Calculated properties

[r²SCAN+rVV10] Cs3LaBr6 (space group P21/c): formation energy from the elements = -2.14 eV/atom
[r²SCAN] tetragonal FeThGe (space group I4_1md): formation energy from the elements = -0.42 eV/atom
[PBE] rhombohedral IrEu2H6Cl (space group R-3m): formation energy from the elements = -0.81 eV/atom
[r²SCAN] Ca7La2Os (space group P21/m): formation energy from the elements = -0.03 eV/atom